| formula | symmetry | system | method | remark | E<sub>form</sub> [eV/atom] |
|---|---|---|---|---|---|
| Nb2ZnAl3 | P63/mmc | - | optB88-vdW | doubtful: it includes the strain energy of another functional's geometry | -0.30 |
| NbSn<sub>2</sub>S<sub>6</sub> | P-31m | - | r²SCAN+D3(BJ) | - | -0.76 |
| TaVCrC2 | R3m | - | PET-OMat-S (machine-learned potential) | - | -0.39 |
| cadmium metastannate | R3c | - | GAM | doubtful: it includes the strain energy of another functional's geometry | -1.25 |
| CoPt<sub>2</sub> | I4/mmm | - | vdW-DF-cx | doubtful: it includes the strain energy of another functional's geometry | -0.09 |
| MgPb2SnSe4 | C2/m | - | PBEsol | - | -0.67 |
| Ti2AlN | P63/mmc | - | PBEsol | - | -1.29 |
| Mg<sub>2</sub>CdHgSe<sub>4</sub> | I-42m | - | PBEsol+D3(BJ) | doubtful: it includes the strain energy of another functional's geometry | -0.72 |
| Hf<sub>2</sub>Ta<sub>3</sub>Nb<sub>2</sub>C<sub>7</sub> | I4mm | - | r²SCAN+SOC | doubtful: it includes the strain energy of another functional's geometry | -0.84 |
| TiMoSeTe3 | C2/m | sheet, 1 layer | HSE06 | doubtful: it includes the strain energy of another functional's geometry | -0.57 |
| Zr<sub>4</sub>Fe<sub>2</sub>As<sub>3</sub> | Amm2 | - | PET-OMat-S (machine-learned potential) | - | -0.76 |
| In<sub>2</sub>AlAs<sub>3</sub> | C2 | - | LAK | doubtful: it includes the strain energy of another functional's geometry | -0.48 |
| Y<sub>3</sub>AuAl<sub>3</sub>Si<sub>2</sub> | P-62m | - | mBEEF | doubtful: it includes the strain energy of another functional's geometry | -0.78 |
| Y<sub>5</sub>ScP<sub>2</sub>As<sub>3</sub>Sb | Cm | - | r²SCAN-L | doubtful: it includes the strain energy of another functional's geometry | -1.60 |
| SnPb<sub>5</sub>O<sub>8</sub> | P-1 | - | HSE06 | doubtful: it includes the strain energy of another functional's geometry | -1.15 |
| MgNb<sub>2</sub>Ir<sub>2</sub> | P4/mbm | - | r2SCAN | - | -0.46 |